DFT results

r2SCAN gives a (110)-oriented L10 FePd surface a surface energy γ of 1.95 J/m².
r2SCAN gives the (21-31) surface of InSnTaO6 (P312) a surface energy γ of 1.44 J/m².
r2SCAN gives a (001)-oriented Au1 Ra1 surface (Pnma) a surface energy γ of 0.39 J/m².
r2SCAN gives a (100)-oriented In3 S2 Se2 surface (C2/m) a surface energy γ of 0.16 J/m².
r2SCAN predicts that a (110)-oriented O8 Sn1 Zr3 surface (I-42m) has a surface energy γ of 1.68 J/m².
r2SCAN predicts that a (113)-oriented Mg1 Mn1 S2 surface (P-4m2) has a surface energy γ of 0.82 J/m².
r2SCAN gives a (20-21)-oriented Ba1 O9 Pb2 Rb2 U1 surface (P-3c1) (remark: perhaps lowered by a distortion) a surface energy γ of 0.86 J/m².
r2SCAN gives a (100)-oriented Al1 F4 In1 surface (Pmc2_1) (remark: may be polar) a surface energy γ of 1.76 J/m².
r2SCAN gives a (20-1)-oriented B3 Be1 Mn1 surface (Cm) (treated as non-magnetic) a surface energy γ of 2.70 J/m².
r²SCAN+rVV10 gives a (312)-oriented Pb2 Te1 Zr5 surface (Cmcm) a surface energy γ of 1.44 J/m².
r²SCAN+rVV10 predicts that a (112)-oriented Cu1 Ge1 Ti1 surface (Pnma) has a surface energy γ of 1.93 J/m².
r2SCAN predicts that a (310)-oriented Co2 Fe6 Mn1 surface (C2/m) has a surface energy γ of 2.47 J/m².
r²SCAN+U gives a (152)-oriented Ca1 Mn1 O3 surface (Cmcm) a surface energy γ of 1.38 J/m².
r2SCAN gives the (331) surface of Co (Fm-3m) a surface energy γ of 2.72 J/m². Measurements on Co (Fm-3m) find a mean surface energy of 2.282 J/m² (high temperature, near melting point).
r2SCAN predicts that a (111)-oriented β-WB surface (Cmcm) has a surface energy γ of 2.32 J/m².
r2SCAN predicts that a (0001)-oriented Na2 Sc1 Se4 Y1 surface (R-3m) has a surface energy γ of 0.53 J/m².